{"compound": "In-Ga-Zn oxide (amorphous, 5:1:6 metal atomic ratio)", "system": "In atom (bonded to 5 O; 3.52 Å from the defect) at an O vacancy (charge 0; the missing O was bonded to 1 In and 3 Zn; nearest metals In at 1.5 Å, Zn at 1.5 Å, Zn at 2.4 Å, Zn at 2.9 Å and In at 3.5 Å)", "method": "r²SCAN", "remark": "such values missed their lab check, which had only other elements; a learned potential made the glass; it may ionize in a larger cell", "C_Q(¹¹⁵In) [MHz]": -143, "quadrupolar asymmetry parameter η_Q": 0.56}
{"compound": "gas-phase dissociative electron attachment e⁻ + SiHMe(OEt) → SiMe(OEt)⁻ + H", "method": "CCSD(T)//ωB97X-D3(BJ)", "remark": "not checked against measurements", "thermochemical threshold E_th(0 K) [eV]": 2.15}
{"compound": "H atom adsorbed on Mo(110) at a B precoverage of 24.0 nm⁻²", "system": "1.75 nm² cell", "method": "r2SCAN+rVV10//rev-vdW-DF2", "remark": "the same calculation in rev-vdW-DF2 missed its lab check on clean surfaces; the search may have missed a lower arrangement of the layer", "formation energy w.r.t. H2 gas [eV]": -0.75}
{"compound": "InP", "space_group": "#216", "system": "substitutional As on the In sublattice at an anti-phase boundary on (110), after sliding sideways from the ideal structure, charge 0", "method": "r²SCAN", "remark": "not checked against measurements", "segregation energy at the site closest to the fault plane (negative = bound) [eV]": -0.609}
{"compound": "Mg and Zr co-doped wurtzite AlN (8.33% and 8.33% of cation sites, respectively)", "system": "(0001) film at -2% biaxial strain, one quasi-random Al40Mg4Zr4N48 cell", "method": "r²SCAN", "remark": "the same calculation in r2SCAN+rVV10 missed its lab check", "electromechanical coupling coefficient k_t² [%]": 5.8}
{"compound": "antipolar Pbca HfO2 (100) slab in vacuum (6 cation layers)", "system": "indexed on a 10.0 × 5.2 × 5.0 Å cell, with 2 × (O replaced by 2 F) on each face per 26 Å² cell", "method": "r2SCAN+rVV10", "remark": "not checked against measurements", "average bond length of 2-fold coordinated surface F [Å]": 2.12, "mean Bader charge q_B of μ_2-F at the surface [e]": -0.74, "average bond length of 4-fold coordinated surface O [Å]": 2.19, "mean Bader charge q_B of μ_4-O at the surface [e]": -1.33}
{"compound": "F⁻ + MoF3Cl⁺ ion-pair channel of gas-phase MoF4Cl under electron impact", "method": "r2SCAN-D4//ωB97X-D3(BJ)", "remark": "not checked against measurements", "thermochemical threshold E_th(0 K) [eV]": 9.93}
{"compound": "reaction Ru(C2H5)Cp(CO)2* → Ru(CH3CH)Cp(CO)2* + H* on Ru(0001) precovered with 10.1 O per nm²", "system": "1.59 nm² cell", "method": "harmonic transition-state theory on optB88-vdW//rev-vdW-DF2", "remark": "the same calculation in rev-vdW-DF2 missed its lab check on clean surfaces' barriers; the barrier may be too high, as the path starts above the reactants' lowest state; may be too fast, as any rise to the separated fragments isn't counted", "log10 of the forward rate constant in s⁻¹ at 200 °C": -0.5, "log10 of the forward rate constant in s⁻¹ at 300 °C": 1.8, "log10 of the forward rate constant in s⁻¹ at 400 °C": 3.3, "log10 γ (reaction probability per gas-phase collision with the surface, no blocking by the layer, 300 °C)": -8.4}
{"compound": "rutile TiO2", "space_group": "#136", "system": "F_O, charge 0, spin 1/2, about Cs symmetry, nucleus: O with 3 Ti at 1.90 to 2.04 Å, 2.04 Å from the atom with the most spin", "method": "PBEsol on HSE06 geometries", "¹⁷O isotropic hyperfine coupling constant [MHz]": 2.00, "b(¹⁷O) in A∥ = a + 2b [MHz]": -1.11, "integrated spin magnetization in the atom's Voronoi volume [electrons]": 0.008}
{"compound": "H-terminated Si(111) with one H per top-layer Si atom", "system": "etch step (*Si)GeF3 + HF(g) + H2O(g) → *SiH + GeF4(g) + H2O(g) (HF breaking the last Ge-Si back bond, with H2O as the proton's relay), 1.15 nm² cell", "method": "transition-state theory on RPBE//r2SCAN+rVV10", "remark": "r2SCAN+rVV10 missed its lab check on barriers", "log10 k_ads→TS (s⁻¹) at 25 °C, adsorbed state as reactant": -25.7, "log10 k_ads→TS (s⁻¹) at 250 °C, adsorbed state as reactant": -9.9}
{"compound": "α-cristobalite SiO2(101) surface with 4.9 single silanol groups per nm²", "system": "Cl atom (in C10H10ClHf; bonded to Hf; accepting 2 H bonds from O) of the adsorbed product of the step O-H* + HfCp2Cl2 → O-Hf(C5H5)2Cl* + HCl, coverage 0.61 per nm²", "method": "r2SCAN ΔSCF on r2SCAN+rVV10 geometries", "remark": "not checked against measurements; the product may have lower forms", "core-level Cl 2p3/2 binding-energy shift (relative to Cl bonded to Hf in gaseous HfCp2Cl2) [eV]": 0.62, "initial-state part of the Cl 2p3/2 shift (relative to Cl bonded to Hf in gaseous HfCp2Cl2) [eV]": 1.19, "final-state (screening) part of the Cl 2p3/2 shift (relative to Cl bonded to Hf in gaseous HfCp2Cl2) [eV]": -0.57}
{"compound": "180° DW on (10-10) in wurtzite-type Ga0.500Sc0.500N", "system": "the zigzag inversion boundary IDB*, one random arrangement of 216 sites", "method": "r2SCAN on r2SCAN+rVV10 geometries", "remark": "not checked against measurements", "domain-wall energy [mJ/m²]": 171, "mean E_b for domain wall motion by one step, wall kept flat [mJ/m²]": 164}